Calculated properties

ThCo2Sn2 (P4/nmm, No. 129) by r2SCAN → Th-6d N(EF) per eV per Th atom 0.58, Th-5f N(EF) per eV per Th atom 0.25, Co-3d N(EF) per eV per Co atom 0.66, Sn-5s N(EF) per eV per Sn atom 0.031, Sn-5p N(EF) per eV per Sn atom 0.22
NaOsF6 (Fm-3m) by r2SCAN → calculated smallest direct band-gap energy Eg,dir 2.21 eV, calculated E_gap with SO coupling 1.86 eV
Zn2GaV3O8 (R-3, No. 148) by r²SCAN+U → ratio of bulk modulus to shear modulus 2.45, longitudinal sound velocity 7.39 km s⁻¹, transverse elastic wave velocity vt 3.80 km s⁻¹, vm 4.25 km s⁻¹, Debye temperature 577 K, κph,min 1.7 W/(m·K)
Heusler Co2NbAl by r2SCAN → net magnetization 0.50 μB per atom [experimental value: saturation moment per atom 0.338 μB (at 4.2 or 5 K)]